First-principles data

Compound; Space group; Method; Colour CIELAB (L*); Colour CIELAB (a*); Colour CIELAB (b*); Colour CIELAB (C*)
LaScPd; P4/nmm; DFT-r2SCAN; 81; -2; 15; 15
SmPd3S4; Pm-3n; DFT-r2SCAN; 69; 5; 2; 5
Y3Cu2Ga9; Immm; DFT-r2SCAN; 82; -1; 3; 3
Sc2NiAl8; P4/mmm; DFT-r2SCAN; 80; -2; -2; 3
AgAu6Ga; Amm2; DFT-r2SCAN; 88; 1; 14; 14
La6Rh2IrPt; R3; DFT-r2SCAN; 72; 1; -1; 2
SrRu2GeN; Cmcm; DFT-r2SCAN; 77; 0.00; 0.00; 0.00
Ba2Ag4InGe3; P-4m2; DFT-r2SCAN; 74; 9; 10; 14
Ca7Bi3N2; I4/mmm; r2SCAN+rVV10; 56; -1; -11; 11
La2Rh4GaSi3; P-4m2; DFT-r2SCAN; 74; 5; 2; 6
La3Co2Ga3; C2/m; DFT-r2SCAN; 78; 2; -2; 3
SrRhZnIn; R3m; DFT-r2SCAN; 84; -1; 4; 5